Simulation summary

When the (2 1 0) surface of FeB-type hafnium monosilicide is calculated with the study of adsorption in BEEF-vdW (on RPBE's structures), the BEEF-vdW ensemble uncertainty in the H adsorption energy is 0.06 eV. When the (11-20) surface of Fe4CoAl2 (R-3m, no. 166) is calculated with the study of adsorption in BEEF-vdW (on RPBE's structures), the BEEF-vdW ensemble uncertainty in the H adsorption energy is 0.07 eV, the BEEF-vdW ensemble uncertainty in the S adsorption energy is 0.14 eV and the BEEF-vdW ensemble standard deviation of E_ads(H) − E_ads(S) is 0.12 eV. When the (010) surface of ScCuIn2 (Cmcm) (slab: large) is calculated with the study of adsorption in BEEF-vdW (on RPBE's structures), the BEEF-vdW ensemble uncertainty in the H adsorption energy is 0.17 eV, the BEEF-vdW ensemble uncertainty in the S adsorption energy is 0.19 eV and the BEEF-vdW ensemble standard deviation of E_ads(H) − E_ads(S) is 0.20 eV. We ran the study of adsorption in BEEF-vdW (on RPBE's structures) on the (0 0 1) surface of La2Pd2Ga (Immm, no. 71) and found that its BEEF-vdW ensemble uncertainty in the H adsorption energy is 0.13 eV, its Bayesian error estimate for the CO adsorption energy (BEEF-vdW) is 0.22 eV and its Bayesian error estimate (BEEF-vdW) for the difference in hydrogen and CO adsorption energies is 0.15 eV.